DFT results

formula  space group  functional  remark  ΔE_mix vs. Pm-3m ScFe and Pm-3m ScRu [meV/atom]
tetragonal Sc2FeRu  P4/mmm  MACE-MPA-0 (machine-learned potential)  doubtful: the cell and its end members may not have kept one structure  -9.216